Q: What does r²SCAN+rVV10 give for Cu2S (Pn-3m)?
A: The net moment is 0.00 μB/atom.

Task: estimate the hybrid DFT (HSE06) result for Hf3Ga4Te8 (No. 166).
Answer: density 6.99 g/cm³ and energy above competing phases 193 meV/atom

Task: estimate the DFT (r2SCAN) result for Ru2Sc2La2BaAs2O5 (No. 139).
Answer: density 6.94 g/cm³, energy above competing phases 36 meV/atom, cohesive energy 6.25 eV/atom and states at Fermi level 0.31 per eV per atom

Q: What does DFT (r2SCAN) give for half-Heusler BiNiLu (No. 216)?
A: The net moment is 0.00 μB/atom.